compound, space group, case, theory, density of states N(E) averaged over approximately EF ± 0.2 eV [states/eV per atom], Fermi velocity averaged over the Fermi surface [10⁵ m/s], spin polarisation near the Fermi level [%], largest atomic spin magnetic moment [μB]
AgCuCoSn, "F-43m, cubic", constrained to the AgCuAuSn lattice, DFT (PBEsol), 0.878, 3.392, -55.48, 1.285